DFT (r2SCAN) run on In-Zn-O in the amorphous phase (In:Zn at. ratio 1:2), Zn atom (bonded to 4 O; 2.71 Å from the defect) at interstitial H (charge -1; as a hydroxyl; nearest metals In at 2.6 Å, Zn at 2.7 Å, In at 2.8 Å, Zn at 2.8 Å and Zn at 2.9 Å) (remark: such values missed their lab check; a learned potential made the glass; metals trap two of the electrons, and in HSE06 such forms are almost never as stable as charge +1; includes a lasting rearrangement of the glass) finished: nuclear quadrupole coupling constant C_Q of ⁶⁷Zn = 7.3 MHz, electric field gradient asymmetry parameter = 0.45
RPBE//rev-vdW-DF2 run on AlHI2* on Al/Ni-terminated NiAl(110) (remark: the same calculation in rev-vdW-DF2 missed its lab check) finished: adsorption energy (negative values indicate binding) = -1.26 eV, formation energy w.r.t. Al(s) + HI(g) + H2(g) = -2.71 eV
ωB97M-V/C-PCM//B3LYP-D4 run on the aqueous cleavage of the In-Sb bond of InCl2(H2O)-SbH2 (a cluster model of InSb) by OH⁻, 3 further explicit waters, etchant at 1 mol/L, hydrolysis (remark: this method missed its lab check; the change with temperature is unreliable; the metal has fewer neighbors than in many solids, so may react far more easily than its film; the metal may hold too few waters; ωB97M-V's barriers on metals are below measured ones) finished: decadic logarithm of the Eyring–Polanyi rate per bond in s⁻¹ at 80 °C with etchant at 1 mol dm⁻³ = -3.3
HSE06+rVV10 on r²SCAN+rVV10 geometries run on single Pb atom on Se-deficient freestanding monolayer 1H-MoSe2, one Se atom removed from the top surface (remark: the same calculation in r2SCAN+rVV10 missed its lab check) finished: E_b at the lowest-energy site, relative to the free atom (positive = bound) = 3.85 eV, transition-state energy for penetration relative to the free atom = 2.53 eV
r²SCAN + Landauer transport run on Ta at the grain boundary of a Σ13 (510)[001] symmetric tilt bicrystal of bcc Mo, substituting for Mo, 3.95 solute atoms per nm² (remark: this method missed its lab check on pure metals' clean boundaries; may not be converged) finished: segregation-induced change in GB specific resistance = 0.020 fΩ m², RA = 0.608 fΩ m², R̄ = 42.9 %, Landauer conductance divided by cross-sectional area = 0.7057 ×10¹⁵ S/m²
ωB97M-V/SMD//B3LYP-D4 with no outer waters run on aqueous-phase conversion of [Ru(H2O)6]³⁺ to [Ru(C5H8NO2)(H2O)4]²⁺ by uptake of C5H8NO2⁻ and loss of 2 H2O, ligand, in any protonation state: L-prolinate (remark: this method missed its lab check; the method's mean absolute error on like measurements is 8.1 log units) finished: base-10 logarithm of the binding constant K at 25 °C = 29.2, standard Gibbs free energy change for the reaction at 25 °C = -166.6 kJ/mol
PBEsol ΔSCF on r²SCAN+rVV10 geometries run on bare Cu(111), C atom (bonded to 2 F and C, and to Cu of the surface; one of 2 alike) of intact adsorbed C2F4, coverage 1.14 per nm² (remark: its lab check passed, but had no case like this) finished: C 1s core-electron binding energy (CEBE) from E_F on a scale anchored to one measured line = 286.93 eV
rev-vdW-DF2 on r²SCAN+rVV10 geometries run on amorphous hydrogenated silicon carbonitride (a-SiCN:H) containing 21 at.% hydrogen (Si46N32C26H28 model), one CH4 molecule, at one cell's bottleneck, in a ring of 11 Si, 5 C and 6 N atoms, centred 1.82 Å from the nearest atom of the undisturbed glass, closest contact H to H 1.73 Å (remark: not checked against measurements; the glass is a bond-switching model; for the intact gas, which may also react with the glass) finished: E_TS − E_gas for permeation (TS: highest point of the easiest path through the glass, gas: free-gas reference state) = 1.10 eV
binary-encounter-Bethe (BEB) theory on Hartree-Fock orbitals with an ωB97M-V threshold run on gaseous PbO2, name: lead dioxide (remark: not checked against measurements; too low, as an outer core shell is left out) finished: electron-impact TICS at 12 eV = 0.112 Å², electron-impact TICS at 15 eV = 0.779 Å², electron-impact TICS at 20 eV = 2.19 Å², electron-impact TICS at 30 eV = 4.15 Å², electron-impact TICS at 50 eV = 5.84 Å², electron-impact TICS at 70 eV = 6.32 Å²
PBEsol ΔSCF on r²SCAN+rVV10 geometries run on Ru(0001), with a full layer of H in fcc hollows, N atom (in C6H19N2Si, which has no bond to the surface; bonded to H, 2 C and Si) of reacted SiMe2(NMe2)2 (turned into C6H19N2Si (with H from the slab, with no bond to the surface)), coverage 0.99 per nm² (remark: not checked against measurements; other products may be lower; the hole is probably overscreened in this small cell; a charge-transfer final state, so the main line may lie higher) finished: vacuum-referenced N 1s binding-energy shift (work function of the adsorbate-free surface added) vs. gas-phase SiMe2(NMe2)2 (N bonded to 2 C and Si) = 3.02 eV
RPBE-D3//r²SCAN+rVV10 run on benzotriazole adsorbed on α-cristobalite SiO2(101) with 2.4 OSiMe3 and 2.4 OH per nm², coverage 0.61 per nm², intact (remark: not checked against measurements; distant slab atoms move, so it may depend on the cell's size; one of several forms of this termination) finished: E_ads (negative for stable adsorption) = -0.88 eV
ωB97M-V//ωB97X-D3(BJ) run on gaseous Sn(iPr)(NMe2), name: (dimethylamido)(isopropyl)tin finished: lowest-energy spin multiplicity = 1
hybrid DFT (HSE06) run on wurtzite CdSe, interstitial boron atom finished: nearest-neighbor B-Se distance (charge state +3) = 1.97 Å, nearest-neighbor B-Se distance (charge state +1) = 2.09 Å
DFT (r2SCAN) run on a-InGaZnO4 at a low density of 4.75 g/cm³, In atom (bonded to 4 O; 2.91 Å from the defect) at interstitial H (charge -1; as a hydroxyl; nearest metals Zn at 2.4 Å, In at 2.6 Å, In at 2.6 Å, In at 2.9 Å and Zn at 3.2 Å) (remark: such values missed their lab check, which had only other elements; a learned potential made the glass; it may ionize in a larger cell; metals trap two of the electrons, and in HSE06 such forms are almost never as stable as charge +1; the sign means little, as η is near 1) finished: ¹¹⁵In quadrupolar coupling constant C_Q = 191 MHz, electric field gradient asymmetry parameter = 0.92
transition-state theory on rev-vdW-DF2//r²SCAN+rVV10 (no better than guessing on published processes) run on clean TiN(100) versus amorphous SiO2 with a surface OH density of 4.1 per nm², initial uptake of MoO2Br2 after the inhibitor acetylacetone (enol) (100 Pa; a full layer wherever it stays), precursor at 10 Pa (remark: this method missed its lab check on sticking probabilities; first steps on ideal surfaces, not a film's selectivity; one patch of a glass that a learned potential made; the limits are for a further step that takes 1 s or no time; the slab has a lower form; this approach missed its lab check on selectivity; uptake on TiN(100) is rough) finished: lower bound on log10 of the TiN(100):SiO2 uptake-rate ratio at 250 °C = -12.5, lower bound on log10 of the TiN(100):SiO2 uptake-rate ratio at 400 °C = -12.6, lower bound on log10 of the TiN(100):SiO2 uptake-rate ratio at 550 °C = -12.6, upper limit of log10 of the uptake rate on TiN(100) over that on SiO2 at 250 °C = -2.8, upper limit of log10 of the uptake rate on TiN(100) over that on SiO2 at 400 °C = -2.4, upper limit of log10 of the uptake rate on TiN(100) over that on SiO2 at 550 °C = -2.1
transition-state theory on rev-vdW-DF2//r²SCAN+rVV10 run on a-Si3N4 with 4.3 NH2/nm² and 4.3 NH/nm², reaction N-H* + Hf(MeCp)2Me2 → N-Hf(MeCp)2Me* + CH4 (Hf(MeCp)2Me2 = dimethylbis(methylcyclopentadienyl)hafnium) at a full inhibitor layer of acetylacetone (enol) (bound by Hacac + NH2* → C5H7O2* + NH3; 3.4 per nm²), 1.16 nm² cell, gas at 10 Pa (remark: not checked against measurements; from a constrained structure, not a true saddle; its edge-sharing tetrahedra may be unusually reactive; one patch of a glass that a learned potential made; the final products' energy is unknown; the slab has a lower form; with estimated vibrations) finished: log10(net TOF / s⁻¹) at 150 °C, without competing reactions = -97.4, log10(net TOF / s⁻¹) at 250 °C, without competing reactions = -79.4, log10(net TOF / s⁻¹) at 350 °C, without competing reactions = -67.2
one-shot HSE06 on r²SCAN+rVV10 orbitals and geometries run on a free-standing (100) film of 4 cation layers cut from rock salt (Fm-3m) GaN, bare (remark: not checked against measurements) finished: surface energy (mean of both faces) = 1.0 J/m2, total energy with respect to the bulk wurtzite structure (space group P63mc) = 1255.9 meV per cation, energy of the crystal that it was cut from relative to the bulk wurtzite (P63mc) phase = 971.7 meV per cation
r²SCAN with semicore states run on Ga-Zn-O in the amorphous phase (Ga:Zn at. ratio 1:1), Ga atom (bonded to 4 O at 1.83 to 1.87 Å) (the lower in coupling of 2 such), defect-free, quenched sample 2 (remark: such values missed their lab check; a learned potential made the glass) finished: C_Q(⁷¹Ga) = -14.6 MHz
LAK run on interstitial O in a stack with an a-HfO2 dielectric, TiN(111) top and bottom electrodes and 5.2 extra O per nm², 1.3 Å from the electrode's outer plane at interface 1, 8.6×10¹³ per cm² (remark: one site in one model; the defect moves or rebonds away from this site; includes a wider rearrangement of the stack; only its sign was checked against measurements) finished: electron barrier shift (positive for an increase in effective work function) = 0.53 eV
rev-vdW-DF2 with HSE06 band edges run on argutite (GeO2), interstitial sodium atom, with the pure elements as reservoirs (remark: a lower state may be missing; not checked against measurements) finished: formation energy with the Fermi level at midgap = 1.43 eV, equilibrium charge state for a mid-gap Fermi level = 1 e
PBE0-D3(BJ) on r²SCAN+rVV10 geometries run on carbon-doped oxide (SiCOH) with one CH3 for every three Si (amorphous Si30C10O55H30 model), reaction Si-O + NH3 → Si-NH2 + H-O of one molecule with one Si-O bond, at one 1.62 Å bond picked for a low transition state, with the attacked Si bonded to 4 O, and the leaving O to 2 Si at an angle of 122° to the bond (remark: the glass is a bond-switching model) finished: calculated E_g (Γ point, unreacted cell without the molecule) = 8.08 eV, calculated HOMO–LUMO gap of the transition-state cell at Γ = 7.74 eV, calculated zone-center band gap of the reacted supercell = 7.73 eV
hybrid DFT (HSE06) run on wz-Al0.67Sc0.33N with a cation-site Y concentration of 16.7%, stress-free, one quasi-random Al24Sc16Y8N48 cell finished: stiffened longitudinal acoustic velocity along c = 7.77 km/s
PBE0-D3(BJ)//ωB97X-D3(BJ) run on gas-phase dissociative electron attachment e⁻ + AlCl2(OEt) → AlCl2 + OEt⁻ (remark: not checked against measurements) finished: minimum energy thermochemically required for the reaction at 0 K = 3.06 eV
RPBE run on RuSi (Pm-3m), off-center Cl on Ru's site (remark: not checked against measurements) finished: ΔE_f relative to the most stable Cl site (Ru-rich limit set by E_f = 0 for a native defect) = 1.51 eV, ΔE_f relative to the most stable Cl site (Si-rich limit set by E_f = 0 for a native defect) = 0.00 eV, formation energy relative to the most stable Cl site, at the midpoint of the chemical potential range = 0.27 eV